Computed values

We ran MACE-MPA-0 (machine-learned potential) on Y4Se3O4 (space group Amm2) and found that its volume per atom is 18.3 Å3/atom. When PdNb2S4Se2 (space group C2/m) is calculated with HSE06+D3(BJ), the volume per atom is 18.7 Å3/atom. When La4Ni3PtSi4 (space group C2, no. 5) is calculated with r2SCAN meta-GGA, the volume per atom is 20.9 Å3/atom. We ran HSE06 hybrid DFT on Ti2NbCu (space group Fm-3m) and found that its volume per atom is 15.5 Å3/atom. When K2SF4Cl2 (space group I4/m) is calculated with r2SCAN meta-GGA, the volume per atom is 21.2 Å3/atom. We ran HSE06 hybrid DFT on Pb2SeTe (space group R-3m, no. 166) and found that its volume per atom is 31.9 Å3/atom. We ran BEEF-vdW on V4S5Te3 (space group P3m1, no. 156) and found that its volume per atom is 22.1 Å3/atom. When Pb3CdSe2Te2 (space group R3m, no. 160) is calculated with HSE06 hybrid DFT, the volume per atom is 30.2 Å3/atom. We ran vdW-DF2 on CsVSSe2 (space group P-1, no. 2) and found that its volume per atom is 32.1 Å3/atom. When Ba2SrMg (space group F-43m, no. 216) is calculated with DFT (PBEsol), the volume per atom is 43.7 Å3/atom. When Sr2NbO4 (space group I4/mmm, no. 139) is calculated with HSE06 hybrid DFT, the volume per atom is 14.5 Å3/atom. When BaZrV2O8 (space group P-3m1, no. 164) is calculated with BEEF-vdW, the volume per atom is 17.4 Å3/atom.